Simulation summary

r²SCAN predicts that an H atom (neighbours Zn at 1.67 Å (which has 4 O), Ga at 1.79 Å (4 O); nearest O at 2.38 and 2.45 Å) at an O vacancy holding two H (charge 0; as two H on metals; the missing O was bonded to 2 In and 2 Zn; nearest metals Zn at 1.8 Å, Zn at 2.0 Å, In at 2.2 Å, Ga at 3.4 Å and Ga at 3.5 Å) in amorphous phase of InGaZnO4 (270 K/ps quench) (remark: such values missed their lab check, which had only other elements; a learned potential made the glass; includes a lasting rearrangement of the glass) has a ²H quadrupolar coupling constant (C_Q) of 0.070 MHz and an asymmetry ηQ of the quadrupole coupling tensor of 0.10.